Formula  Symmetry  System  Method  Remark  Conduction-band effective mass [m_0]  measured
calcium dibromide  Pnnm  on the lattice of CaCl2  TPSS  -  0.75  -
K2AgBiCl6 (potassium silver bismuth chloride)  Fm-3m  -  r2SCAN meta-GGA  -  0.38  -
tetragonal BaCu2S2  -  -  DFT-LDA  -  0.20  -
LiScS2 (lithium scandium sulfide)  R-3m  -  MS2  -  0.56  -
YAlN2 (yttrium aluminum nitride)  P3m1  +1% biaxial strain in the (0001) plane  rSCAN  -  0.26  -
LuYO3 (lutetium yttrium oxide)  P3m1  -  LDA (VWN)  doubtful  0.80  -
ordered AlAs0.5P0.5  P-4m2  -  DFT (PBE)  -  0.30  -
B3 beryllium sulphide  -  at 3 GPa  WC  -  0.35  -
CdS  P63mc  -  DFT (PBEsol)  -  0.11  CdS (wurtzite, zincblende): electron mass 0.21 m_e (300 K)
calcite-type nitrate of soda  -  at 2.5 GPa  r2SCAN meta-GGA  -  2.74  -
ScInYN3 (scandium indium yttrium nitride)  P3m1  -  DFT (PBEsol)  -  0.47  -
ceria (CeO2)  Fm-3m  -2% uniaxial strain along [111]  LAK  doubtful  3.57  -
wurtzite boron monophosphide  -  -  DFT (PBEsol)  -  0.34  BP (zincblende, F-43m): electron mass 0.67 m_e (300 K)
Ca3Cl3Sb  Pm-3m  -  DFT-LDA  -  0.37  -
cassiterite (stannic oxide)  -  -  DFT (PBE)  -  0.17  electron mass 0.3 m_e (density-of-states)
ordered Ga0.5Al0.5N  P3m1  -  DFT-LDA  -  0.24  -
trigonal LN  -  at 4 GPa  LAK  -  1.30  -
CNNaO  R3m  -  mBJ  -  0.71  -
AlAs2B  P-4m2  -1% biaxial strain in the (001) plane  WC  -  0.43  -
AsB2Sb  R3m  -0.75% uniaxial strain along [0001]  RPBE  -  0.31  -
A-type lanthanum(III) oxide  -  -  DFT (PBEsol)  doubtful  1.26  -
ordered AlAs0.5Sb0.5  P-4m2  at 3 GPa  DFT (PBEsol)  -  0.16  -
B2NP  P-4m2  -  r2SCAN meta-GGA  -  0.31  -
zinc-blende cadmium(II) telluride  -  -  DFT (PBE)  -  0.05  electron mass 0.1 m_e (zincblende)
InGaN2  R-3m  -  LAK  -  0.27  -
intermetallic TiRuAl2  F-43m  -  DFT (PBE)  -  0.41  -
In2AlN3  P3m1  -  AM05  -  0.07  -
zinc-blende boron monoarsenide  -  at 3 GPa  DFT (PBEsol)  -  0.29  -
NaNbN2 (sodium niobium nitride)  R-3m  -  PW91+SOC  -  0.63  -
Al2As2InSb  I-4m2  on the lattice of InAl2P2Sb  DFT (PBE)  -  0.10  -
ScGaAlN3 (scandium gallium aluminum nitride)  I4mm  -  SCAN  doubtful  0.31  -
ScAlP2  P3m1  -  DFT (PBEsol)  -  0.74  -